First-principles data

r²SCANh run on Ga4TiO8 in C2/m finished: static permittivity = 30.1
DFT-r2SCAN run on zincblende MgS finished: static permittivity = 6.2 [measured: MgS (rock salt, Fm-3m): static permittivity = 11]
r²SCAN, with HSE06's ε∞ run on Gd2ZrO5 in P21/c finished: static permittivity = 26.8
r²SCAN0 run on K3Ca2SbO6 in C2/m finished: static permittivity = 9.0
DFT-HSE06 run on thortveitite-type In2Si2O7 finished: static permittivity = 8.6
DFT-HSE06 run on orthorhombic Al1 O4 Ta1 in Pbcn, #60 finished: static permittivity = 32.5
r²SCAN+rVV10 run on orthorhombic Al1 Lu3 O6 in Cmc2_1, #36 finished: static permittivity = 12.7
DFT-r2SCAN run on rhombohedral Ba3 Lu4 O9 in R3, #146 finished: static permittivity = 27.9
PBE0 run on trigonal Ba1 O6 Sb2 in P-31m, #162 finished: static permittivity = 9.3
DFT-r2SCAN run on Zn2InPN4 in Pmn21 finished: static permittivity = 10.8
DFT-HSE06 run on orthorhombic Ba1 O6 Ta2 in Pbam, #55 finished: static permittivity = 45.5 [measured: Ba1 O6 Ta2 (phase not stated): static permittivity = 22 (film, sputtered)]
r²SCANh run on BaSc2(SeO3)4 in P-1 finished: static permittivity = 12.4
DFT-r2SCAN run on monoclinic O12 Sc1 Y7 in C2/c, #15 finished: static permittivity = 13.5
PBE0 run on B1 CaTe finished: static permittivity = 11.4
DFT-HSE06 run on triclinic Sr2V2O7 finished: static permittivity = 11.1
DFT-HSE06 run on trigonal I1 K1 O6 Sn1 in P312, #149 finished: static permittivity = 6.5
DFT-HSE06 run on anatase-type ZrO2 finished: static permittivity = 14.4 [measured: ZrO2 (phase not stated): static permittivity = 25 (gate dielectric)]
r²SCAN+U, with HSE06's ε∞ run on TbCrO4 in I41/amd finished: static permittivity = 12.9
HSEsol run on tetragonal Ga2 Si1 Te1 in I-42d, #122 finished: static permittivity = 13.8
r²SCANh run on stannite-type Cu2ZnSiS4 finished: static permittivity = 8.5
r²SCAN+U, with HSE06's ε∞ run on triclinic Gd2 Mo4 O15 in P-1, #2 finished: static permittivity = 12.0
DFT-HSE06 run on trigonal Cs2 O3 Te1 in P321, #150 finished: static permittivity = 10.6
HSEsol run on tetragonal Mo1 O6 Sn2 in P4_2/mnm, #136 finished: static permittivity = 14.1
r²SCAN, with HSE06's ε∞ run on tetragonal Li1 Mn1 O4 Ti1 in P4_322, #95 finished: static permittivity = 22.1